compound & symmetry & system & theory & remark & result \\
\hline
H-covered Si0.5Ge0.5(100) surface (2×1, 1 H on each dimer atom) & - & etch step (*Si)GeH3 + *Si-H → *Si + *Si + GeH4(g) (GeH4 leaving, with a neighbour's H; once the site has reacted with 2 H2), four-coordinate Ge site, Ge-H = 1.53/1.53/1.54 Å and Ge-Si = 2.39 Å in the initial state, 2.39 Å bond dissociates, 1.22 nm² periodic cell & r2SCAN+rVV10 & one random arrangement of the alloy & zero-point correction to the activation barrier -0.12 eV \\
clean (001)-oriented C54 TiSi2 surface & - & O atom (bonded to C, and to Si and Ti of the surface) of intact adsorbed CoCp(CO)2, surface coverage 0.64 nm⁻² & RPBE ΔSCF on r2SCAN+rVV10 geometries & not checked against measurements; the thin slab distorts; the surface is metastable, as it has a lower form; at best metastable, as a reacted form is lower; a bond of the surface opens & core-level O 1s binding-energy shift (relative to O bonded to C in gaseous CoCp(CO)2, after adding the adsorbate-free surface's work function) -3.59 eV \\
wurtzite GaN with Mg on 6.25% of the cation sites and W on 2.08% of the cation sites & - & stress-free, one quasi-random Ga44Mg3WN48 cell & r2SCAN+rVV10 & not checked against measurements & unit-cell parameter a 3.195 Å; unit-cell dimension along the c axis 5.184 Å \\
the reaction Mo(C6H6)2* → Mo(C6H6)* + C6H6* on Mo(110) precovered with 1.1 C6H6 per nm² & - & 1.75 nm² cell & RPBE//rev-vdW-DF2 & the barrier may be too high, as the path starts above the reactants' lowest state; a lower path, on which other bonds change too, may exist; the path may rise further; any barrier to entering the layer is left out; only an estimate, as no saddle converged & transition-state energy referenced to the vapor-phase reactant 1.84 eV \\
Ga(NH3) + Cl channel of gas-phase GaCl(NH3) dissociation & - & - & r2SCAN-D4//ωB97X-D3(BJ) & not checked against measurements & BDE at 0 K 4.80 eV \\
monoclinic hafnia & P2_1/c & C_O center, 3-coordinate O site, mean O–Hf bond length 2.08 Å, spin-only moments 1 μB (charge +1) and 0 μB (charge 0), charge 0 in a higher-lying local minimum & DD-r2SCAN & it has rearranged away from the named sites; one charge is never the lowest (negative U); such values missed their lab check & PL FWHM (0 K, electron capture, initial charge +1) 0.43 eV \\
amorphous indium-gallium oxide (3:1 In:Ga) & - & In atom (bonded to 5 O at 2.05 to 2.30 Å), quenched structure 4, no defects & r2SCAN & such values missed their lab check, which had only other elements; a learned potential made the glass & ¹¹⁵In NMR quadrupolar coupling parameter C_Q -148 MHz; electric-field-gradient (EFG) asymmetry η 0.20 \\
bare Ir(111) surface & - & Ti atom (in Cl2Ti; bonded to 2 Cl, and to 4 Ir of the surface) of the adsorbed product of the step TiCl3* → TiCl2* + Cl* (earlier: TiCl4 dissociates at its bond to Cl), surface coverage 0.98 nm⁻² & r2SCAN ΔSCF on r2SCAN+rVV10 geometries & not checked against measurements; the product may have lower forms; less sure for a transition metal in a compound & Ti 2p3/2 binding energy shift relative to Ti bonded to 4 Cl in gas-phase TiCl4, with the work function of the adsorbate-free surface added -4.64 eV; titanium 2p3/2 chemical shift (initial-state part, relative to titanium bonded to 4 Cl in TiCl4 vapour, after adding the work function of the surface without adsorbates) -1.32 eV; core-hole relaxation component of the titanium 2p3/2 binding energy shift relative to Ti bonded to 4 Cl in an isolated TiCl4 molecule, vacuum-aligned by adding the work function of the adsorbate-free slab -3.32 eV \\